Simulation summary

## otherwise H-covered Si(110), band of the Si-H stretch of SiH bonded to three Si (2 modes per cell) at the reacting site after the step SiH3CH3(g) → SiH2CH3* + H* (at two bonded surface atoms (bare Si and bare Si)), 1.3 nm² cell
rev-vdW-DF2 results
remark: the product may have lower forms
harmonic wavenumber (intensity-weighted mean): 2063 cm-1